Simulation summary

## MoSi2 (space group I4/mmm), cleavage through a sheet of Re on Mo sites in the (001) plane, C11b structure, 2.44 Re per nm² or 1 per 4 primitive cells of the plane, neutral cell, cut between atomic planes 1.33 Å apart, with Si outermost on both sides
r2SCAN meta-GGA results
traction (at a rigid opening of 2.2 Å): 4.64 GPa